GGA-PBE gives MnFe3 [P-6m2] a density of states N(E) averaged over approximately E$_{F}$ ± 0.2 eV of 1.270 states/eV per atom, a mean Fermi velocity ⟨v$_{F}$⟩ of 3.072 10⁵ m/s and a relative energy E$_{rel}$ (reference: P2/m structure) of -6.55 meV/atom.
vdW-DF2 gives PtAg$_{3}$Sn$_{4}$ [P2/m] a density of states N(E) averaged over approximately E$_{F}$ ± 0.2 eV of 0.487 states/eV per atom.
r²SCAN predicts that Nb$_{4}$AsP$_{3}$ [C2] (-3% uniaxial strain along [010]) (remark: doubtful) has a density of states N(E) averaged over approximately E$_{F}$ ± 0.2 eV of 0.104 states/eV per atom.
r²SCAN gives Li$_{2}$NbOsO$_{6}$ [R3] (+2.4% biaxial strain in the (0001) plane) a density of states N(E) averaged over approximately E$_{F}$ ± 0.2 eV of 0.562 states/eV per atom.